{"compound": "Al1 Ir1", "space_group": "Pm-3m", "system": "Cl randomly substituted for Ir, 12% of Ir sites, equivalent to 6.1 per 100 total lattice sites", "method": "r2SCAN on PBEsol geometries", "remark": "many defects may have changed form on relaxing; not fully relaxed", "DOS at E_F [states/(eV atom)]": 0.18}
{"compound": "Ta", "space_group": "Im-3m", "system": "randomly placed In atoms on Ta sites, 3.0 per 100 lattice sites", "method": "r2SCAN on PBEsol geometries", "DOS at E_F [states/(eV atom)]": 1.1}
{"compound": "Al3 Hf1", "space_group": "I4/mmm", "system": "free-standing wire, 0.63 nm across and running along [001],, tI8 D0₂₂ lattice, 16 atoms per period along the axis, as Al12Hf4", "method": "RPBE on rescaled r2SCAN geometries", "remark": "partly reconstructed from the ideal cut", "DOS at E_F [states/(eV atom)]": 0.355}
{"compound": "Co", "space_group": "Fm-3m", "system": "free-standing 0.83 nm diameter [111] nanowire, 31 atoms per repeat", "method": "r2SCAN on rescaled PBEsol geometries", "remark": "a lower magnetic state may have been missed", "DOS at E_F [states/(eV atom)]": 0.737}
{"compound": "Al1 Rh1", "space_group": "Pm-3m", "system": "substrate-free layer, 0.43 nm thick, parallel to the (111) plane, 5-atomic-layer slab with two Al-terminated surfaces", "method": "r²SCAN", "DOS at E_F [states/(eV atom)]": 0.413}
{"compound": "Ni1 Si2", "space_group": "Fm-3m", "system": "Cl randomly substituted for Si, 18% of Si sites, equivalent to 12.1 per 100 total lattice sites", "method": "r2SCAN on PBEsol geometries", "remark": "the lattice partly rebuilt itself on relaxing; a cell changed shape, which a film might not allow", "DOS at E_F [states/(eV atom)]": 0.28}
{"compound": "a-Ti72N18O10", "system": "from a melt-quench simulation", "method": "LDA on PBEsol geometries", "remark": "a learned potential made the glass", "density of states at the Fermi energy N(E_F) [states/(eV atom)]": 0.88}
{"compound": "ZrSi2", "space_group": "Cmcm", "system": "free-standing 1.1 nm thick (001) film, 6 atomic layers", "method": "PBEsol + non-self-consistent spin-orbit coupling on rescaled r2SCAN geometries", "DOS at E_F [states/(eV atom)]": 0.244}